Computed values

[HISS+SOC] SrPd2Si2, (100)-oriented slab, thickness ≈ 8 Å, Cu substituted for the outermost Pd: work function = 3.85 eV
[DFT (PBEsol)] CaZnSn (P6_3mc, no. 186), (10-10) face, 16.0 Å thick film: work function = 4.27 eV